Simulation summary

crystal & space group & case & expt. & method & remark & result \\
\hline
Na4B2O5 & C2/c & +2% biaxial strain in the (100) plane & - & DFT-r2SCAN & - & calculated VBM–CBM gap 4.11 eV \\
Ir2N & P63/mmc & - & - & DFT-PBE & - & ΔHf 0.98 eV per atom \\
Cs2O & Pnnm & - & Cs2O (R-3m): band gap 2.0 eV (approximate) & DFT-PBEsol & - & calculated VBM–CBM gap 0.97 eV \\
TlPbI2Br & P21/m & - & - & GLLB-SC & - & calculated direct gap Eg,dir 3.172 eV \\
In2O3 & Pnma & - & In2O3 (Ia-3): band gap 2.6 eV (298 K, indirect) & DFT-PBEsol & doubtful: the gap is so narrow that the bands may be crossed or inverted & calculated VBM–CBM gap 0.07 eV \\
PbSe & - & 2D form, +1% uniaxial strain in its plane, at right angles to a shortest lattice vector, other dimensions held & - & DFT (LDA) & doubtful & harmonic mean of the directional hole effective masses 0.117 mₑ \\
MnFePtPd9 & P3m1 & - & - & PET-OMat-S (machine-learned potential) & - & average volume per atom 15.0 Å³/atom \\
Si7C4Ge3 & Cm & -1.5% uniaxial strain along [001] & - & DFT-PBE & - & lattice constant a 25.25 angstrom; b lattice parameter 3.378 angstrom; unit cell dimension c 4.802 angstrom; ρ 3.817 g/cm3; average nearest-neighbor distance ⟨dNN⟩ 2.015 angstrom; shortest Si nearest-neighbour distance 1.904 angstrom \\